polar orthorhombic (Pca21) Hf0.5Zr0.5O2 with Lu on 6.25% of the cation sites and compensating vacancies on 1.56% of the O sites, 0% biaxially strained (111) film, disorder represented by a single Hf15Zr15Lu2O63 SQS, concerted polarization flip via Pbcm as the oxygens pass between cations from one side of their plane to the other by r²SCAN+rVV10 → mean displacement of the anion sublattice relative to the cation sublattice 0.705 Å, path-averaged Z* per anion -2.02 e
SiCl4(ads) → SiCl3(ads) + Cl(ads) on Mo3Si(110) (Si termination, Br precoverage 7.4 nm⁻²), slab area 1.35 × 10⁻¹⁴ cm² per cell by rev-vdW-DF2 (remark: this method missed its lab check on clean surfaces' barriers; the saddle has no imaginary mode on a rigid slab; the layer rearranges into a higher form than its reference, and a lower one may exist; a lower path may have been missed) → activation energy from the adsorbed reactant 2.48 eV, transition-state energy relative to the gas-phase reactant 2.14 eV
alpha-Al2O3, substitutional Ca on the Al site adjacent to substitutional Ge on the Al site, charge +2, spin 1, about C1 symmetry, nucleus: O with 3 Al at 1.86 to 1.93 Å and 1 Ca at 2.14 Å, 2.14 Å from the atom with the most spin by HSE06 → local p-channel spin population (PAW-sphere projection) 0.338 electrons
β-Ga2O3 in C2/m, substitutional Se on the O site, at the O site with 3 Ga neighbors (average distance 1.91 Å), spin moment 1 μB in the +3 charge state and 0 μB in the +2 charge state by HSE06 + one-dimensional multiphonon theory (remark: one charge is never the lowest (negative U); the host also self-traps holes; the repulsion is overstated; such values missed their lab check badly, and real capture can be far faster) → direct MPE hole capture cross section at 300 K (initial charge +2) 8.2e-24 cm², direct MPE hole capture cross section at 450 K (initial charge +2) 1.3e-22 cm², direct multiphonon hole capture coefficient at 300 K for the defect in charge state +2 5e-17 cm³/s, activation energy of the hole capture cross section near 300 K for charge state +2 0.19 eV
dissociation of adsorbed N2H4 into NH2NH* and H* on Ru(10-15) carrying 0.6 p-cymene per nm², 1.69 nm² cell, cymene: p-cymene by harmonic transition-state theory on RPBE//rev-vdW-DF2 (remark: the search may have missed a lower arrangement of the layer; any barrier to entering the layer is left out) → log10 of the unblocked reaction probability per gas-surface encounter at 300 °C (no blocking by the layer) -0.8
W(001)/Hf0.5Zr0.5O2 (orthorhombic)/W(001) + 6.0 O/nm², W atom (bonded to 2 O at 2.08 to 2.09 Å and 7 W at 2.66 to 3.47 Å; 2.8 Å from the defect's centre; in the electrode's outer plane that the polarization points towards) at F on O's site (2.4 Å into the orthorhombic Hf0.5Zr0.5O2 from the electrode's outer plane that the polarization points towards) in a stack by PBEsol ΔSCF on r²SCAN geometries (remark: atoms' shifts narrowly missed their lab check; one small model of the interface; the stack has a lower, rebuilt form) → W 4f7/2 CEBE (zero at EF, scale calibrated to one measured line) 31.49 eV, EB(W 4f) − mean EB(W 4f, defect-free electrode interior) 0.44 eV, W 4f initial-state shift with respect to the average binding energy in the electrode interior of the defect-free stack 0.70 eV, final-state shift ΔE_final(W 4f) from the defect-free electrode-interior average -0.26 eV
a-In–Ga–Zn–O with cation ratio In:Ga:Zn = 10:1:1, H atom (neighbours In at 1.87 Å (which has 4 O), In at 2.00 Å (4 O); nearest O at 2.88 and 2.88 Å) at an O vacancy holding one H (charge +1; as H on metal; the missing O was bonded to 3 In and 1 Zn; nearest metals In at 2.2 Å, In at 2.3 Å, Zn at 2.7 Å, In at 2.7 Å and Zn at 3.6 Å) by LAK on r²SCAN geometries (remark: such values missed their lab check, which had only other elements; a learned potential made the glass) → nuclear quadrupole coupling constant C_Q of ²H 0.060 MHz, EFG asymmetry parameter η 0.16
gas-phase abstraction Al(CH3CH(CH3)O)(CH3)2 + Br → Al(CH3CH(CH3)O)(CH2)(CH3) + HBr by ωB97X-D3(BJ) → length of the reacting C–H bond in the first reactant 1.10 Å, Mayer bond order of the reacting C-H bond in the first reactant 0.93, q(Al) (Hirshfeld, reactant 1) 0.61 e, Hirshfeld atomic charge of the carbon at the reaction centre in the first reactant -0.31 e
clean (111) surface of iridium, band of the symmetric C-H stretch of CH3 bonded to Al (one mode per cell) at the reacting site before the step Cl* + AlMe2* → AlMe2Cl (earlier: AlMe2Cl monomer dissociates at its bond to Cl), computational cell 1.0 nm² in area by PBEsol (remark: such values missed their lab check in r2SCAN+rVV10) → ν̃_harm 2945 cm-1
a-InGaZnO4 terminated by OH at an areal density of 6.9 nm⁻², band of the Al-O stretch of O bonded to Al, Ga and In (mixed with the In-O stretch of O bonded to Al, Ga and In; the lower in wavenumber of 2 such; one mode per cell) at the reacting site after the step O-H* + O-AlMe2* → (O)2AlMe* + CH4 (earlier: AlMe3 monomer binds at O-H and loses Me as CH4), computational cell 1.2 nm² in area by PBEsol (remark: one small patch, and a learned potential made the glass; another conformer than in r2SCAN+rVV10; the product may have lower forms) → average length of the stretching bonds 1.844 Å
a-GaZnO (Ga:Zn = 1:2), Zn atom (bonded to 4 O; 2.55 Å from the defect) at interstitial H (charge +1; as a hydroxyl; nearest metals Zn at 2.3 Å, Zn at 2.4 Å, Ga at 2.5 Å, Zn at 2.5 Å and Zn at 2.5 Å) by r2SCAN (remark: not checked against measurements; a learned potential made the glass; without the cell's charged background, about 0.2 eV higher per unit of positive charge; with the core hole its sign may differ) → initial-state chemical shift of the Zn 1s binding energy from its mean in the defect-free film 0.45 eV, initial-state zinc 1s core-electron binding energy minus that of the same atom without the defect 0.25 eV
m-ZrO2, substitutional Sc on the Zr site adjacent to substitutional Ti on the Zr site, charge state -1 by r2SCAN (remark: such values missed their lab check) → O 1s binding energy shift relative to defect-free bulk in the initial-state approximation (single atom 0.6 Å from the defect centre) 0.10 eV, O 1s binding energy shift relative to defect-free bulk in the initial-state approximation (single atom 2.3 Å from the defect centre) 0.01 eV, O 1s binding energy shift relative to defect-free bulk in the initial-state approximation (single atom 2.4 Å from the defect centre) -0.36 eV, O 1s binding energy shift relative to defect-free bulk in the initial-state approximation (single atom 2.5 Å from the defect centre) 0.04 eV, O 1s binding energy shift relative to defect-free bulk in the initial-state approximation (single atom 2.8 Å from the defect centre) -0.42 eV, mean initial-state O 1s binding energy shift of 2 atoms at 2.9 Å from the defect centre, relative to the pristine crystal -0.30 eV
aqueous scission of the Si-Si bond in SiF2-Si by HF together with H3O⁺ on the edge of a 10-atom silicon cage terminated with H, a cluster model of Si (100), 3 extra explicit H2O, [preassociated etchant] = 1 M, associative mechanism by ωB97M-V/SMD//B3LYP-D4 (remark: this method missed its lab check) → ΔE_elec of the reactant complex vs. separated reactants -26.8 kJ mol⁻¹, relative electronic energy of TS1 (Si–F formation and H transfer, separated reactants set to zero) -22.7 kJ mol⁻¹, electronic energy of the first intermediate (adduct) relative to the separated reactants -36.1 kJ mol⁻¹, electronic energy of the bond-cleaved second intermediate (new substituent at the center) measured from the reactants at infinite separation 17.6 kJ mol⁻¹, ΔE_elec of the third TS (2 H transfers) relative to the isolated reactants 36.8 kJ mol⁻¹, electronic energy of the product complex relative to the isolated reactants -137.5 kJ mol⁻¹
Ti_i in amorphous HfAl2O5, charge state 0, averaged over cells by DD-PBE0 on r²SCAN geometries (remark: not checked against measurements; a learned potential made the glass; an electronic state is unsure; a lower path may be missing; charge or spin leaves the guest in some cells) → barrier for 10 Å migration out of its deepest site 3.07 eV
AlN, substitutional Mg on the Al site adjacent to substitutional Y on the Al site, charge 0, spin 1/2, about Cs symmetry, nucleus: Al with 4 N at 1.87 to 1.90 Å, 4.52 Å from the atom with the most spin, mean of 2 alike by DD-PBE0 on HSE06 geometries (remark: the sign means little, as η is near 1) → ²⁷Al nuclear quadrupole coupling constant (NQCC) -2.22 MHz
single W adatom on the Cu_0.75Co_0.25 top layer of Cu(111) by PBEsol (remark: the adatom is metastable, as it's lower once it enters or rearranges the surface; the added element's arrangement is assumed) → ΔEex (exchange with a surface atom) -1.896 eV